| compound | symmetry | system | functional | remark | mean electron effective mass [electron masses] | measured |
|---|---|---|---|---|---|---|
| Hf4ZrS6Se4 | P3m1 | at 2 GPa | HSE06+D3 | - | 0.57 | - |
| Pb₂TiSnO₆ | Pmm2, #25 | - | LAK | - | 0.69 | - |
| CaAl2ZrO6 | P4/mmm | on the lattice of SrAl2ZrO6 | AM05 | - | 0.61 | - |
| C₄H₆N₂O₄ | P1̄, #2 | under an applied pressure of 3 GPa | rVV10 | doubtful | 4.16 | - |
| BiSeI | P21/m | +0.5% biaxial strain in the (100) plane | r2SCAN+D3(BJ) | - | 0.26 | - |
| GeO (germanous oxide) | Cmce, #64 | - | rev-vdW-DF2 | - | 0.39 | - |
| MgHg2Zn3Se6 | Pmm2 | - | PBEsol | - | 0.05 | - |
| CaCd₂S₃ | C2/m, #12 | at the lattice parameters of CaMg₂S₃ | PBEsol | - | 0.42 | - |
| naphthalene (C₁₀H₈) | - | under an applied pressure of 1.5 GPa | TASK | - | 3.32 | - |
| C6N6O3 | P21 | +2.25% biaxial strain in the (001) plane | rVV10 | doubtful: the cell isn't fully relaxed | 2.63 | - |
| 3R-molybdenum(IV) selenide | - | uniaxial [0001] strain of -1% | rev-vdW-DF2 | - | 0.59 | MoSe2 (P63/mmc): electron mass 0.8 m_e (monolayer) |
| PSF3 | Pmn21 | at 2 GPa | r2SCAN+D3(BJ) | - | 0.64 | - |
| C4Cl3CoO4Ge | R3 | - | HSE06+D3 | - | 2.75 | - |
| C₈H₁₈As₂O₄ | C2/m, #12 | - | rVV10 | - | 4.20 | - |
| C₆H₁₀Br₂N₂Pt | P2₁/c, #14 | - | optB88-vdW | doubtful | 5.25 | - |
| Pb₂SSe | P4mm, #99 | - | GLLB-SC | - | 0.21 | - |